[RPBE] substitutional Ni at the Σ5(310)[001] symmetric tilt grain boundary in fcc Cu, 1 Ni/(0.20 nm² GB), tension ⊥ GB, T = 0 K, fixed lateral cell, 40-site bicrystal, min. width 3.6 Å, GB–GB distance 12 Å, ε vs. clean bicrystal length, tension > 0 (remark: the boundary hardly binds this guest, so it's unlikely to reach this coverage): normal stress at 14.25% elongation = 12.7 GPa